LuOs3B2 (P6/mmm) / r2SCAN meta-GGA / unscreened plasma energy of free electrons: 4.58 eV / least unscreened plasma energy over polarisations: 4.01 eV / lowest plasmon: 1.78 eV / width of clear window above plasmon: 0.00 eV / plasmonic quality −ε1/ε2 at 633 nm: 0.82 / sunlight absorbed by an opaque piece: 37 %
In3Sc5 (P63/mcm) / r2SCAN meta-GGA / states at the Fermi level: 1.12 per eV per atom